| Crystal | Symmetry | System | Functional | Remark | Result |
|---|---|---|---|---|---|
| SnOS | P213 | (001) surface, 8.6 Å film | MACE-MPA-0 (machine-learned potential) | - | surface formation energy 0.74 J/m^2 |
| FePb2TaO6 | Fm-3m | - | GGA-PBE | doubtful | calculated band-gap energy 0.27 eV |